DFT results

CoRh$_2$Sr$_2$ (space group Immm) / r²SCAN / Co–Rh nearest-neighbor distance 2.53 Å / Sr–Rh nearest-neighbor distance 3.13 Å
FeNi6Al3 (space group P21/m) / r²SCAN / occupation n_3d per Fe atom 6.6 / mean energy of the filled iron 3d states measured from the Fermi level -3.61 eV / occupation n_3d per Ni atom 8.9 / mean energy of the filled nickel 3d states measured from the Fermi level -2.21 eV / occupation n_3p per Al atom 2.5 / mean energy of the filled aluminum 3p states measured from the Fermi level -4.36 eV
P$_2$Pd$_8$Sr (space group C2/m) / r²SCAN / C$_{44}$ 64.2 GPa / C$_{55}$ 57.7 GPa / C$_{66}$ 47.3 GPa / C$_{15}$ 4.7 GPa / C$_{25}$ -3.1 GPa / C$_{35}$ 24.3 GPa
CuIrRhTi (space group Pmmm) / r²SCAN / average atomic basin volume of titanium from Bader analysis 8.7 Å^3 / average atomic basin volume of rhodium from Bader analysis 16.1 Å^3 / average atomic basin volume of iridium from Bader analysis 18.4 Å^3 / average atomic basin volume of copper from Bader analysis 11.0 Å^3
I$_6$MoTl$_2$ (space group R$\bar{3}$) / HSE06 / max. abs. magnetic moment per Mo atom (within atomic spheres) 2.16 μ_B
OsSi$_2$ (space group C2/m) / r²SCAN / C$_{46}$ 20.5 GPa
La$_4$MgY (space group P4/mmm) / r²SCAN / ΔH$_f$ -0.03 eV/atom
NaPuSr$_2$Te$_4$ (space group P2/m) / r2SCAN+rVV10 / effective mass of electrons in the [101] direction 5.5 m_e / conduction-band effective mass along b 20 m_e
H$_8$IN$_4$P (space group P4/nbm) / HSE06 / calculated lowest direct bandgap 5.21 eV / calculated energy gap including spin-orbit interaction 5.07 eV / calculated spin-orbit-corrected direct band-gap energy 5.07 eV
Al$_5$Cu$_2$Hf (space group I4/mmm) / r²SCAN / DOS at the Fermi level 0.25 per eV per atom
NiPa2O6 (space group Pnnm) / r2SCAN+U shifted to the HSE06 gap / n(0) 2.03 / electronic dielectric constant 4.14 / index of refraction n for 589 nm light 2.08 / Δn (long-wavelength limit) 0.049 / birefringence at 589 nm 0.053 / Abbe number (ν$_d$) 30
YBiS3 (space group P21/m) / r2SCAN+rVV10 / conduction-band effective mass along b 0.39 m_e / conduction-band effective mass 9° off the bc-plane normal 0.71 m_e / electron effective mass in a direction tilted 9 degrees from the c axis 2.9 m_e
Ca$_2$P$_4$Ru (space group Pbca) / r²SCAN / VB1–VB2 splitting 0.00 eV
Ni$_4$Rh$_3$ (space group I4/mmm) / r²SCAN / optical absorption per unit volume of a small spherical particle in water between 400 and 700 nm 10 μm²/μm³ / optical absorption per unit volume of a small spherical particle in water between 700 and 1350 nm 2.4 μm²/μm³
LaPd$_4$Sb (space group Cmmm) / r²SCAN / rigidity modulus 38.9 GPa / modulus of elasticity 106 GPa / Poisson's ratio ν 0.36 / ρ 9.75 g/cc / bulk modulus B 128 GPa / universal anisotropy 0.47
CuO$_6$Si$_2$Zn (space group C2/c) / r2SCAN+U / ΔH$_f$ -2.35 eV/atom